freestanding (010)-oriented antipolar Pbca ZrO₂ thin film with a thickness of 6 cation layers, Miller indices referred to a 10.1 × 5.3 × 5.1 Å cell, under -3% biaxial strain, clean surfaces by one-shot HSE06 on r²SCAN+rVV10 orbitals and geometries (remark: not checked against measurements) => surface formation energy (mean of both faces, relative to the equally strained crystal) 1.68 J/m², ΔE vs. unstrained bulk m-phase (P21/c) 551.2 meV per cation, energy of the equally strained parent crystal relative to the unstrained bulk monoclinic (P21/c) phase 130.0 meV per cation
free-standing (100) slab of monoclinic (P21/c) HfO₂ with 6 cation layers, NH groups replacing surface oxygen one for one, 1 per 27 Å² on each face by one-shot HSE06 on r²SCAN+rVV10 orbitals and geometries (remark: not checked against measurements) => surface formation energy (mean of both faces, relative to the crystal and free NH3 and H2O at 0 K) 2.41 J/m², total energy referenced to the monoclinic (P21/c) bulk crystal and isolated NH₃ and H₂O at T = 0 K 681.5 meV per cation, reaction energy relative to the bare film per O replaced by NH, with NH₃ consumed and H₂O released (negative if favorable) 0.989 eV
a free-standing (100) film of 6 cation layers cut from monoclinic (P21/c) Hf0.5Zr0.5O2, Hf and Zr in alternate planes, with 1 × (O replaced by 2 Cl) on each face per 27 Å² cell by PBEsol on r²SCAN+rVV10 geometries (remark: not checked against measurements) => surface formation energy (mean of both faces, relative to the crystal and free HCl and H2O at 0 K) 0.95 J/m², total energy referenced to the monoclinic (P21/c) bulk crystal and isolated HCl and H₂O at T = 0 K 270.9 meV per cation, substitution energy per O replaced with 2 Cl, relative to the clean slab, with HCl as reactant and H₂O as by-product (negative if exothermic) -1.281 eV, absolute value of the vacuum-level discontinuity across the film 0.00 eV